Simulation summary

compound & symmetry & functional & highest polar LO phonon frequency [cm^-1] \\
\hline
Ni2MnSnO6 & R3 & r2SCAN+U and HSE06 & 709 \\